Calculated properties

With ωB97X-D3(BJ), we obtain for gaseous WO2H(OiPr) (name: hydrido(isopropoxo)dioxotungsten) a max. bond angle O-W-O of 114 deg.